{"formula": "MoZr5", "sg": "P4/mmm", "case": "(101) surface plane, 6.4 Å film", "xc": "HSE06", "remark": "doubtful: it includes the strain energy of another functional's geometry", "surface energy [J/m²]": 1.83}